DFT results

| crystal | symmetry | case | theory | remark | result |
|---|---|---|---|---|---|
| Hf(NMe2)4 adsorbed on bare rutile GeO2(110) | - | coverage 0.93 per nm², reacted: split into HfC6H18N3 (on Ge and O) and C2H6N (on Ge), 1 Hf-N bond opened | rev-vdW-DF2//r2SCAN+rVV10 | not checked against measurements; depends on the slab's thickness; other products may be lower | energy change on reactive adsorption of the gas-phase molecule (negative if exothermic) -3.95 eV |
| hydroxylated α-Al2O3(0001) (15.3 bridging OH/nm²) | - | band of the O-H stretch of OH bonded to two Al (mixed with the O-H stretch of weakly hydrogen-bonded OH bonded to two Al; one mode per cell) at the reacting site before the step O-H* + (O)2MoF4* → (O)3MoF3* + HF (earlier: MoF6 binds at O-H and loses F as HF, then the grafted group loses F as HF to another O-H), 1.4 nm² surface cell | PBEsol | not checked against measurements | infrared intensity per cell for polarization perpendicular to the surface 5.7 km/mol |
| H transfer from adsorbed CH3CH(CH3)O to the Si/Ti-terminated C54-TiSi2(131) surface (unit cell with a < b < c) to give CH3C(CH3)O* and H* | - | - | optB88-vdW//rev-vdW-DF2 | not checked against measurements | surface reaction energy ΔE, each adsorbate in its own cell 0.48 eV |
| O vacancy with added 2 H near the interface of SiO2 on the polar faces of 4H-SiC | - | 5.0 Å from interface 1 on the amorphous SiO2 side, Si-face (0001) 4H-SiC/SiO2 interface | HSE06 | one site in one model; the passivant doesn't stay bonded at the defect; not checked against measurements | total energy gain from adding 2 free H atoms, charge state +2 throughout 5.95 eV; total energy gain from adding 2 free H atoms, charge state +1 throughout 4.60 eV |
| TiN | Fm-3m | Sb migration by the vacancy mechanism, on Ti's site, paired with a vacancy of Ti | r2SCAN | not checked against measurements; activation energies built on it missed their lab check | barrier to long-range 3D migration 3.76 eV; energy of the highest solute–vacancy exchange transition state above the lowest-energy solute–vacancy pair 2.68 eV |
| wurtzite AlN with Cd replacing Al at the 180° domain wall on (11-20) | - | armchair inversion domain boundary, supercell charge -1, wall cross-section 107 Å² per defect, wall advancing without bending | PBEsol on r2SCAN+rVV10 geometries | not checked against measurements | pristine-wall migration barrier for the same area of wall 1.873 eV |
| Cl/1T-PtSe2 monolayer (single adatom) | - | - | HSE06+D3(BJ)//r2SCAN+rVV10 | not checked against measurements | atomic adsorption energy with respect to the isolated atom (negative means binding) -1.242 eV |
| pristine Mo(110) | - | band of the in-plane vibration of H bonded to three Mo (mixed with the bend of CH bonded to two C and Mo; the higher in wavenumber of 2 such; one mode per cell) at the reacting site after the step C5H5* → C5H4* + H* (earlier: Cp is adsorbed alone), 1.1 nm² surface cell | r2SCAN+rVV10 | not checked against measurements; the product may have lower forms | infrared intensity per cell for polarization perpendicular to the surface 0.6 km/mol |
| the reaction AlI3* → AlI2* + I* on Al-terminated θ-CuAl2(001) precovered with 8.2 Cl per nm² | - | 1.46 nm² cell | harmonic transition-state theory on r2SCAN+rVV10//rev-vdW-DF2 | the same calculation in rev-vdW-DF2 missed its lab check on clean surfaces' barriers; the surface itself rearranges; the layer rearranges into a higher form than its reference, and a lower one may exist; any barrier to entering the layer is left out; may be too fast, as any rise to the separated fragments isn't counted | log10 of the reactive sticking coefficient at 300 °C, neglecting site blocking by the layer -6.1 |
| Al(CH3)2Cl* ⟶ Al(CH3)Cl* + CH3* on Al/Co-terminated CoAl(110) with a prior CH3 areal density of 6.6 per nm² | - | supercell area of 0.91 nm² | harmonic transition-state theory on rev-vdW-DF2 | this method missed its lab check on clean surfaces' barriers; the barrier may be too high, as the path starts above the reactants' lowest state; the saddle has no imaginary mode on a rigid slab; may be too fast, as any rise to the separated fragments isn't counted | log10 of the reactive sticking coefficient at 300 °C, neglecting site blocking by the layer -10.7 |
| polar orthorhombic ZrO2(111) thin film (space group Pca2_1) with gold (111) top and bottom electrodes shorted together | - | 6 cation monolayers (ML), fcc Au lattice-matched to the film by strain, ideal abrupt interfaces, one domain, polarization taken relative to cubic fluorite, counting starts at the interface at the tail of P | r2SCAN+rVV10 | not checked against measurements; the electrode is strained by up to 6.8%; an electrode reconstructed | out-of-plane polar cation–anion displacement in cation layer 1 0.13 angstrom; out-of-plane polar cation–anion displacement in cation layer 2 0.15 angstrom; out-of-plane polar cation–anion displacement in cation layer 3 0.15 angstrom; out-of-plane polar cation–anion displacement in cation layer 4 0.15 angstrom; out-of-plane polar cation–anion displacement in cation layer 5 0.15 angstrom; out-of-plane polar cation–anion displacement in cation layer 6 0.19 angstrom |
| a-InZnO (In:Zn = 1:1) | - | O atom (bonded to 2 In and 2 Zn; 3.16 Å from the defect) at an O vacancy (charge +2; the missing O was bonded to 2 In and 2 Zn; nearest metals In at 2.2 Å, Zn at 2.3 Å, Zn at 2.5 Å, In at 2.7 Å and Zn at 2.9 Å) | r2SCAN | not checked against measurements; a learned potential made the glass; includes a lasting rearrangement of the glass; without the cell's charged background, about 0.2 eV higher per unit of positive charge; with the core hole its sign may differ | initial-state O 1s core-level shift (CLS) from the mean O binding energy in the defect-free film 0.13 eV; O 1s binding energy shift without final-state effects, relative to the same atom in the absence of the defect 0.21 eV |